Pt2ZnPb2 (P-3m1) by r2SCAN => electronic DOS in a window of about ±0.2 eV centered on the Fermi energy 0.399 states/eV per atom
Hf3SnC4 (Pm) by HSE06 => electronic DOS in a window of about ±0.2 eV centered on the Fermi energy 0.192 states/eV per atom
orthorhombic LaGaAsBi (C222₁, No. 20), under 1.5 GPa by v2-sregTM => electronic DOS in a window of about ±0.2 eV centered on the Fermi energy 0.077 states/eV per atom
hexagonal VRh₇ (P6̄m2, No. 187), in the VCo₇ lattice by r2SCAN+rVV10 => electronic DOS in a window of about ±0.2 eV centered on the Fermi energy 0.807 states/eV per atom
rhombohedral Ir₃Co₄ (R3m, No. 160), uniaxial strain ε = -1% along [11̄00] by HSEsol => electronic DOS in a window of about ±0.2 eV centered on the Fermi energy 0.391 states/eV per atom, electron spin polarization in an energy window around EF -5.39 %, largest local magnetic moment (spin contribution) 2.202 μB
trigonal Au₇Pt₂ (P3̄1m, No. 162) by r2SCAN => electronic DOS in a window of about ±0.2 eV centered on the Fermi energy 0.388 states/eV per atom
gamma-molybdenum monocarbide (P6̄m2, No. 187) by PBEsol+SOC => electronic DOS in a window of about ±0.2 eV centered on the Fermi energy 0.216 states/eV per atom
trigonal AlSiSb (P3̄m1, No. 164) by r2SCAN => electronic DOS in a window of about ±0.2 eV centered on the Fermi energy 0.035 states/eV per atom
Ti4MgSiC2 (P-6m2) by LDA => electronic DOS in a window of about ±0.2 eV centered on the Fermi energy 0.562 states/eV per atom
tetragonal Sc₅RhCu₄ (P4/mmm, No. 123) by PBEsol => electronic DOS in a window of about ±0.2 eV centered on the Fermi energy 0.651 states/eV per atom
orthorhombic Hf₂PdN (Cmcm, No. 63) by BLYP => electronic DOS in a window of about ±0.2 eV centered on the Fermi energy 0.669 states/eV per atom
tetragonal ZrFeZn₅ (P4/mmm, No. 123) by r2SCAN => electronic DOS in a window of about ±0.2 eV centered on the Fermi energy 0.542 states/eV per atom, electron spin polarization in an energy window around EF -32.34 %, largest local magnetic moment (spin contribution) 2.703 μB
tetragonal BaRu₂SiP (I4mm, No. 107) by PBEsol+SOC => electronic DOS in a window of about ±0.2 eV centered on the Fermi energy 0.396 states/eV per atom
rhombohedral Mo₃Rh₂Cu₃ (R32, No. 155) by PBEsol => electronic DOS in a window of about ±0.2 eV centered on the Fermi energy 0.765 states/eV per atom, VRH shear modulus G 82.19 GPa, Hill Young's modulus EH 219.9 GPa, elastic modulus C11 349.7 GPa, elastic modulus C12 154.7 GPa, elastic modulus C13 173.4 GPa
Ta3B2 (P4/mbm), +1% uniaxial strain along [100] by PBEsol => electronic DOS in a window of about ±0.2 eV centered on the Fermi energy 0.269 states/eV per atom, E_strained − E_unstrained 1.739 meV/atom, axial stress under uniaxial loading (tensile positive) 4.849 GPa
trigonal PdAu₃Ga₆ (P3m1, No. 156), under 8 GPa by r2SCAN => electronic DOS in a window of about ±0.2 eV centered on the Fermi energy 0.273 states/eV per atom